DFT results

| formula | space group | case | theory | result |
|---|---|---|---|---|
| Na1 Rh1 Se2 | P3̄m1 | (0001) face | r²SCAN+rVV10 | surface energy γ 0.72 J m-2 |
| As1 In1 Se3 | Cmc2₁ | - | DFT-HSE06 | calculated electronic band gap 1.22 eV |